First-principles data

DD-PBE0 on HSE06 geometries gives ruthenium replacing hafnium in monoclinic HfO$_2$ (P2$_1$/c) (charge 0, spin 1, about C1 symmetry, nucleus: Ru with 6 O at 1.92 to 2.19 Å, part of the defect and with the most spin) (remark: transition-metal guests' couplings missed their lab check; the orbital term is left out, and may be large) an A$_{iso}$(¹⁰¹Ru) of 73.6 MHz and an axial component b of the ¹⁰¹Ru hyperfine tensor (A∥ = A$_{iso}$ + 2b) of 19.6 MHz.